Computed values

| compound | case | theory | remark | result |
|---|---|---|---|---|
| Sn-doped polar orthorhombic HfO₂ (Pca2₁) with Sn on 6.25% of cation sites | zero external stress, random alloy modelled by one Hf₃₀Sn₂O₆₄ SQS | DFT-r2SCAN | - | average clamped static dielectric constant 21.7; static dielectric constant along the long a axis at fixed strain 18.9; low-frequency dielectric constant along [010], clamped cell 23.5; ε_c at fixed strain (static, polar axis) 22.9 |
| MnP-type palladium monosilicide | after r2SCAN structural relaxation, unit cell with b < a < c | HSE06 + Boltzmann transport with a constant mean free path | the same calculation in r2SCAN missed its lab check | low-field Hall coefficient R_0 for H ∥ a at T = 295 K 0.443 ×10⁻¹⁰ m³/C; ordinary low-field Hall coefficient R_H for B ∥ b at 295 K (negative for electrons) -3.80 ×10⁻¹⁰ m³/C; ordinary weak-field Hall coefficient at 295 K with the field along the c axis (negative for electron-like carriers) 0.190 ×10⁻¹⁰ m³/C; 295 K ordinary Hall coeff. (low field, avg. over directions, − for electrons, + for holes) -1.06 ×10⁻¹⁰ m³/C |
| H at an interstitial site in amorphous In-Ga oxide (In:Ga = 1:5 at. ratio) | realization no. 2 of the 180-atom cell, electron chemical potential at the CBM, atomic reference ½H₂ | HISS | a learned potential made the glass; not checked against measurements | site-minimum formation energy, charge +1 -0.06 eV; ΔE_f(q = -1) at the lowest-energy site, with q = -1 limited to the hydride 0.07 eV |
| acac* + CH₃OH* → Hacac* + CH₃O* on Mo(111) | Hacac: acetylacetone (enol), acac: acetylacetonate | rev-vdW-DF2 | not checked against measurements | energy change of the surface reaction, each species adsorbed on its own -0.02 eV |